Calculated properties

When K2NiF4-type CoK2F4 is calculated with PBEsol, the highest spin moment of any atom is 2.560 μB.